Simulation summary

With DFT (LDA), we obtain for SnO (F-43m, no. 216) an energy relative to the Cmc21 structure of 402.1 meV/atom.